First-principles data

monoclinic BaCuS3 (barium copper sulfide) (#4) was studied in r2SCAN meta-GGA, where its net magnetic moment equals 0.00 μB per atom.
Within r2SCAN meta-GGA, monoclinic Sr2GaRuO6 (strontium gallium ruthenium oxide) (#12) is found to have a net magnetic moment of 0.00 μB per atom.